Simulation summary

monoclinic ZrO2 in P21/c, La on Zr's site, charge +2, spin 3/2, about C1 symmetry, nucleus: Zr with 7 O at 2.01 to 2.35 Å, 7.51 Å from the atom with the most spin
functional: PBEsol on HSE06 geometries
remark: a lower, rearranged state exists; the isotropic part is numerically unsure by about 3 MHz; the isotropic part lacks core polarization
⁹¹Zr Fermi contact term A_iso: 3.16 MHz